First-principles data

Crystal & Case & Method & Remark & ¹¹⁵In quadrupolar coupling constant C_Q [MHz] \\
\hline
InGaZnO4 (amorphous, quench rate = 270 K/ps) & In atom (bonded to 5 O at 2.08 to 2.18 Å), defect-free, quenched sample 4 & LAK on r2SCAN geometries & such values missed their lab check, which had only other elements; a learned potential made the glass & 222 \\